compound  symmetry  system  method  calculated band gap [eV]
CdAlGaS4  I-4  (1+1) SL  DFT (PBEsol)  2.2